Formula, Symmetry, System, Method, Remark, Result
InSn5Sb6, No. 156, -, r2SCAN+rVV10, -, K0 45 GPa
rocksalt magnesium selenide, -, "temperature: 300, grain: 20", DFT (r2SCAN), -, "highest principal lattice thermal conductivity (LTC) at room temperature from an r2SCAN phonon BTE calculation 10.80 W/(m K); directionally averaged lattice thermal conductivity κl at room temperature for a monoisotopic composition (Peierls–Boltzmann equation, r2SCAN) 11.17 W/(m K); four-phonon scattering fraction for heat-carrying modes at room temperature from the Boltzmann transport equation with r2SCAN 20.2 %; κ-weighted median phonon MFP (r2SCAN, BTE, 300 K) 86.9 nm; lattice contribution to the thermal conductivity along a at room temperature (Boltzmann transport, r2SCAN functional) 10.80 W/(m K); κph(300 K) parallel to b from the Peierls–Boltzmann equation at the r²SCAN level 10.80 W/(m K)"
Er2MoO6, P2/c, -, hybrid DFT (HSE06), 4f levels left out, computed bandgap energy 3.8 eV
NdSi3O, No. 164, -, r2SCAN+rVV10, 4f moments left out, net magnetization 0.0 μ_B/atom
CaAs2O6, No. 193, temperature: 300, "Boltzmann equation in PET-MAD, on a structure that the potential relaxed and DFT didn't", -, "average lattice thermal conductivity at room temperature from the Boltzmann transport equation with a machine-learned potential 19.22 W/(m K); largest principal value of the lattice thermal conductivity tensor at room temperature (machine learning interatomic potential, phonon BTE) 24.36 W/(m K); MLIP-BTE phonon thermal conductivity at room temperature, minimised over all directions 8.95 W/(m K); lattice thermal conductivity anisotropy ratio κ_max/κ_min at room temperature (BTE, machine-learned potential) 2.72; directionally averaged lattice thermal conductivity κL of the isotopically pure crystal at room temperature from the phonon BTE with an ML potential 19.36 W/(m K); avg. phonon linewidth/frequency (300 K, BTE, ML potential) 0.81 %"
ordered Sn0.75Ge0.25S, No. 146, -, HSEsol, -, enthalpy of formation -0.4 eV per atom
Sr2HoMoO6, No. 14, -, r2SCAN+U, -, density 6.40 g/cm3; energy relative to competing phases -9 meV per atom
InSiPS, No. 36, -, "HSE06 with spin-orbit coupling where it matters, over all directions", -, CBM effective mass 0.41 m0
LiHf4Te8, No. 12, -, r2SCAN+rVV10, -, volume 29 Å³ per atom
IrSbTe, No. 198, "temperature: 900, bands: hse06, carriers: holes, doping: 19", strained cells' stresses (r2SCAN), -, longitudinal modulus used as AMSET input 252 GPa
Sr2NiPdH6, No. 225, -, DFT (r2SCAN), -, net magnetization 0.0 μ_B/atom
RbWSbO6(011), No. 46, -, DFT (r2SCAN), may be polar, surface energy 1.0 J m⁻²
CsK2TaTe4, No. 62, temperature: 300, Boltzmann equation in r2SCAN+rVV10, -, mean fractional phonon linewidth ⟨Γ/ω⟩ at room temperature from vdW-corrected r²SCAN 9.4 %
rubidium tin trichloride, No. 62, gap: G0W0, "the Bethe-Salpeter equation (on r2SCAN's bands, from G0W0's gap)", -, computed first bright exciton energy (based on the G0W0 gap) 4.55 eV
Mg4Hg2CdGa, No. 140, -, DFT (r2SCAN), -, N(EF) 0.35 per eV per atom
Mg3Cd4SnTe8, No. 160, -, r2SCAN+rVV10, without LO-TO splitting, highest optical phonon frequency at Γ 281 cm^-1
TaV3O10, No. 7, -, r2SCAN+U, -, shear modulus G 69 GPa; E 175 GPa
Nb5TcNi2B6(001), No. 38, non-spin-polarized, DFT (r2SCAN), -, surface energy 3.2 J m⁻²
AgThNSe, No. 129, -, DFT (r2SCAN), -, density 8.99 g/cm3; energy relative to competing phases -21 meV per atom; crystal binding energy relative to isolated atoms 5.48 eV per atom
cadmium sulfide, No. 194, -, r2SCAN+D4 with the gap of HSE06, -, shortest wavelength with anomalous dispersion in a waveguide 786 nm
Cu3TaTe3S, R3m, -, r2SCAN+rVV10, -, net magnetization 0.0 μ_B/atom
Cs4Zn6Ga4SnBi12, No. 217, temperature: 300, "Boltzmann equation in PET-MAD, on a structure that the potential relaxed and DFT didn't", -, "fractional contribution of the wave-like channel to κph at room temperature from the BTE using a machine-learning potential (MLP) 9.56 %; relative contribution of four-phonon processes to the scattering of heat-carrying modes at room temperature, from the Boltzmann transport equation with a machine-learned potential 13.0 %; mean free path above which phonons carry half of the heat at room temperature (Boltzmann transport, machine-learned potential) 44.9 nm; BTE-calculated a-axis lattice thermal conductivity κL at room temperature using a machine learning potential (MLP) 1.05 W/(m K); lattice contribution to the thermal conductivity along b at room temperature (Boltzmann transport, ML interatomic potential) 1.05 W/(m K); lattice thermal conductivity along [001] at room temperature obtained by solving the BTE with MLIP force constants 1.05 W/(m K)"
AcCdGa3, No. 119, spin-orbit: if heavy, "the Boltzmann equation for a metal (on r2SCAN's electron-phonon coupling, with PBEsol's spin-orbit correction)", -, "phonon contribution to the electrical resistivity at room temperature at the r2SCAN level, with any spin-orbit coupling (SOC) correction included 28.09 μΩ·cm; electrical resistivity due to phonon scattering at room temperature in the direction of highest conductivity (r²SCAN plus any spin-orbit coupling correction) 24.73 μΩ·cm; r2SCAN electrical resistivity anisotropy ratio (max/min, including any SOC correction) 1.56; electron MFP at room temperature (r²SCAN, incl. SOC correction if any) 12.6 nm; electron mean free time in the Drude model at room temperature 15.1 fs; 300 K resistivity of 8-nm-wide square nanowires from r2SCAN, corrected for spin-orbit interaction where applicable 62.8 μΩ·cm"
CuHg2AlS4, No. 82, -, "HSE06 with spin-orbit coupling where it matters, over all directions", -, CBM effective mass 0.17 m0